Si (Ia3̄) by r2SCAN meta-GGA => softest optical mode frequency at q = 0 (negative if unstable) 174.3 cm-1
Mg₃WPd₁₂ (P4/mmm) by SevenNet-l3i5 (machine-learned potential) => softest optical mode frequency at q = 0 (negative if unstable) 46.71 cm-1
Si6H22N2O6P2 (P21/c) by rVV10 => softest optical mode frequency at q = 0 (negative if unstable) 29.53 cm-1
Au₅Pd₂Zn (I4/mmm) by MACE-MPA-0 (machine-learned potential) => softest optical mode frequency at q = 0 (negative if unstable) 59.69 cm-1
YTlSeTe (P6̄m2) by BEEF-vdW => softest optical mode frequency at q = 0 (negative if unstable) 30.26 cm-1
BaSc₄O₇ (Pmmn) by SevenNet-l3i5 (machine-learned potential) => softest optical mode frequency at q = 0 (negative if unstable) 51.53 cm-1
ordered Cd₀.₂₅Hg₀.₂₅Zn₀.₅Te (Cm) by PET-OMat-S (machine-learned potential) => softest optical mode frequency at q = 0 (negative if unstable) 22.46 cm-1
V₂NbIr₃ (P4/mmm) by DFT (PBEsol) => softest optical mode frequency at q = 0 (negative if unstable) 76.55 cm-1